Calculated properties

| Crystal | Symmetry | Method | Remark | Highest optical phonon frequency at Γ [cm-1] |
|---|---|---|---|---|
| InBi3Se2Te4 | Imm2 | PET-OMat-S (machine-learned potential) | without LO-TO splitting | 129 |
| ScPdAs2 | P4/nmm | PET-OMat-S (machine-learned potential) | without LO-TO splitting | 199 |